formula; symmetry; theory; shear modulus of elasticity [GPa]; E [GPa]; Poisson ratio (ν); density ρ [g/cm3]; K [GPa]; elastic anisotropy (universal index)
Mg9Ge5; R-3; r2SCAN; 42.5; 102; 0.20; 3.45; 57.0; 0.35